The band of the O-H stretch of hydrogen-bonded OH bonded to Hf and Si (one mode per cell) at the reacting site after the step Ge-O-H* + HfCl4 → Ge-O-HfCl3* + HCl (earlier: GeCl4 binds at O-H and loses Cl as HCl, then H2O replaces the grafted group's Cl with OH, releasing HCl (three times)) on α-cristobalite SiO2(101) with 4.9 single silanols per nm² (1.6 nm² cell) was studied in rev-vdW-DF2 (remark: the product may have lower forms), where its average length of the bonds undergoing the stretching vibration equals 1.002 Å.